DFT results

PBEsol gives P substituting for Bi in LaNiBi (space group P63/mmc) (1 in 12) an energy of substitution of -1.6 eV.
PBEsol gives a Lu dopant on a Pt site in L10 CoPt (space group No. 123) (1/16 substitution) an energy of substitution of -0.4 eV.
PBEsol predicts that Ru substituting for Si in NiSi2 (space group Fm-3m) (1 in 16) has an energy of substitution of 0.8 eV.
HSE06 gives a La dopant on a Ti site in δ′-Ti2N (1/20 substitution) an energy of substitution of 3.7 eV.